DFT results

- K₂MgCoH₆(112̄0) slab [#164], 8.6 Å thick layer: SG4 density of electronic states g(E) within roughly 0.2 eV on either side of the Fermi level 0.331 states/eV per atom
- V₄Cr₅(110) slab [#139], 18.3 Å thick layer: r²SCAN+rVV10 density of electronic states g(E) within roughly 0.2 eV on either side of the Fermi level 0.817 states/eV per atom
- V₆Ge₂P [#157]: r2SCAN cell length a 6.659 Å, cell parameter along the c axis 3.128 Å
- Ta₂NbC₃(101̄0) slab [#164], 10.9 Å thick layer: HSE06 calculated band gap 0.00 eV
- ordered HfS₁.₆Se₀.₄ [#12], ultrathin sheet, 1-layer-thick film: r²SCAN+D3(BJ) average nearest-neighbor distance ⟨dNN⟩ 2.555 Å, thickness t measured between outermost atomic centres 3.374 Å, cell length a 3.668 Å, b-axis length 31.66 Å
- CaLa₂ZrO₆ [#14]: r2SCAN average volume per atom 14.6 A^3/atom
- ordered W₀.₇₅Mo₀.₂₅ [#225], V_W⁰ (next to 4 Mo and 4 W), calculated in a cell of 32 atoms: r2SCAN (remark: doubtful) density of electronic states g(E) within roughly 0.4 eV on either side of the Fermi level 0.450 states/eV per atom
- Fe₂Pt₅Ni₅ [#12], V_Pt⁰ (next to 8 Ni and 4 Pt), 36-atom supercell, referenced to the pure elements: MACE-MPA-0 (machine-learned potential) defect formation enthalpy ΔHf 1.45 eV
- Y2RuNi [Fm-3m]: HSE06 (remark: doubtful: it includes the strain energy of another functional's geometry) ΔEf -0.43 eV per atom
- CuSbTe [#62], Zn_Cu, 1 of 8 replaced: r2SCAN cell length a 13.05 Å, b-axis length 4.362 Å, cell parameter along the c axis 6.099 Å, doped-site bond distance d_avg, averaged over the 4 nearest neighbours 2.659 Å, relative change in volume per atom 1.878 %
- Al₂NP [#31], Nᵢ⁰, 32-atom supercell, referenced to the pure elements: LDA (remark: doubtful: it includes the strain energy of another functional's geometry) defect formation enthalpy ΔHf -0.08 eV
- HfPdNiAl [#186], Pd_Hf⁰, 32-atom supercell, referenced to the pure elements: PET-OMat-S (machine-learned potential) defect formation enthalpy ΔHf 1.44 eV